First-principles data

| Formula | Symmetry | System | Method | Result | expt. |
|---|---|---|---|---|---|
| AuPt | P4/mmm, no. 123 | - | PBEsol | lowest zone-center optical phonon frequency (negative if imaginary) 102.5 cm⁻¹ | - |
| RuCoIr2Si8 | P2/m, no. 10 | uniaxial strain ε = +3% along [010] | PBE | V/N 14.9 Å³/atom | - |
| Ga4SbN3 | P-43m, no. 215 | - | PBEsol | theoretical band gap Eg 0.00 eV | - |
| BaTiO3 | Amm2, no. 38 | -0.75% isotropic strain within the (010) plane | GLLB-SC | electron band mass 0.87 m0 | BaTiO3 (P4mm): electron mass 6.5 m_e (n-type) |
| HfTaWC | P-6m2, no. 187 | - | MACE-MPA-0 (machine-learned potential) | V/N 15.1 Å³/atom | - |
| LiBiO3 | R-3, no. 148 | - | HSE06@PBE | theoretical band gap Eg 2.45 eV | LiBiO3 (Pccn): optical gap 1.7 eV (diffuse reflectance) |
| GeSiC | P3m1, no. 156 | - | PBEsol | electronic density of states near the Fermi level (within about 0.2 eV) 0.230 states/eV per atom | - |
| PdMg4 | Ccce, no. 68 | - | WC | theoretical band gap Eg 0.00 eV | - |
| ZnP4 | P4_12_12, no. 92 | uniaxial strain ε = -2.4% along [100] | PBE0@PBE | theoretical direct band gap 1.997 eV | - |
| In2PAs | P3m1, no. 156 | +1% isotropic strain within the (0001) plane | r²SCAN | lowest zone-center optical phonon frequency (negative if imaginary) 30.93 cm⁻¹ | - |
| FeCoPtNi | Pmmm, no. 47 | -2.4% isotropic strain within the (010) plane | PET-OMat-S (machine-learned potential) | V/N 12.1 Å³/atom | - |
| SnGeSb4Te8 | C2/m, no. 12 | - | MACE-MPA-0 (machine-learned potential) | V/N 31.2 Å³/atom | - |
| Cr3PO7 | R3m, no. 160 | - | PBE | density ρ 3.863 g/cc; average nearest-neighbor distance ⟨dNN⟩ 1.733 Å; cell length a 8.072 Å; unit-cell parameter c 6.831 Å; average Cr-site bond length (4 nearest neighbors) 1.917 Å | - |
| LaYGa2O6 | P4/mmm, no. 123 | at 6 GPa | LDA | theoretical band gap Eg 2.85 eV | - |
| cubic Mg2Ge | - | - | r²SCAN | K0 57 GPa | bulk modulus 54.6 GPa (Voigt average from measured stiffnesses) |
| FeB-type TiSi | Pnma, no. 62 | uniaxial strain ε = +1.5% along [100] | PBEsol | longest Si bond length in the first coordination shell 2.762 Å; strain averaged over the two transverse directions -0.397 % | - |